DFT results

- clean TiN(100) slab, surface Ti atom (bonded to 5 N, and to S of the adsorbate; 0.1 Å below the adsorbate-free surface's top heavy atom) beside intact adsorbed MeSH, coverage 0.86 per nm²: PBEsol ΔSCF on r2SCAN+rVV10 geometries (remark: its lab check passed, but had no case like this; its calibration, in a metal, may not carry over) E_B(Ti 2p3/2) (E_F = 0, calibrated to one experimental line) 454.80 eV
- clean C54-TiSi2(001), surface Ti atom (bonded to 8 Si, and to Cl of the adsorbate; 0.1 Å above the adsorbate-free surface's top heavy atom) beside reacted Si2Cl6 (split into Cl2Si2 (on Si and Ti), 3 × Cl (on Ti) and Cl (on Si and Ti)), coverage 0.64 per nm²: r2SCAN ΔSCF on r2SCAN+rVV10 geometries (remark: its lab check passed, but had no case like this; the thin slab distorts; the surface is metastable, as it has a lower form; its calibration, in a metal, may not carry over; other products may be lower) E_B(Ti 2p3/2) (E_F = 0, calibrated to one experimental line) 454.18 eV